At the hybrid DFT (HSE06) level, BeB2C2 in Pm shows a calculated band gap of 2.35 eV. At the DFT (r2SCAN) level, Ti2Zn3Si in P4mm shows a calculated band gap of 0.00 eV. According to DFT (r2SCAN), MnHfN2 in P63mc has a calculated band gap of 1.24 eV. According to hybrid DFT (HSE06), Si2Te3 in R-3 has a calculated band gap of 2.01 eV. When Si2Te3 (hexagonal, P-31c) is measured, the band gap is 1.89 eV.